Computed values

Crystal, Space group, System, Method, Remark, Result
alpha-quartz silicon dioxide, P3221, "As–H defect pair (As_{Si}–H_{i}), charge -1, spin 1/2, about C1 symmetry, nucleus: O with 1 H at 0.97 Å and 1 Si at 1.60 Å, 3.01 Å from the atom with the most spin", DD-PBE0 on HSE06 geometries, this charge is never the stable one, isotropic ¹⁷O hyperfine coupling a -5.70 MHz; axial ¹⁷O hyperfine coupling b (A∥ = a + 2b) -2.04 MHz; quadrupole coupling eQVzz/h of ¹⁷O -7.38 MHz; net spin on the atom (in its Voronoi cell) 0.017 electrons
baddeleyite-type hafnium dioxide, -, "F–vacancy defect pair (F_{O}–v_{O}), charge -2, spin 1/2, on the O site with 4 Hf at a mean 2.20 Å and the O site with 3 Hf at a mean 2.08 Å, about C1 symmetry, nucleus: O with 4 Hf at 2.10 to 2.26 Å, 2.2 Å from the atom with the most spin", HSE06 hybrid DFT, -, isotropic ¹⁷O hyperfine coupling a -3.20 MHz; axial ¹⁷O hyperfine coupling b (A∥ = a + 2b) -2.59 MHz; quadrupole coupling eQVzz/h of ¹⁷O -0.95 MHz; field-gradient asymmetry η 0.24; net spin on the atom (in its Voronoi cell) 0.046 electrons; net p spin on the atom (in its PAW sphere) 0.009 electrons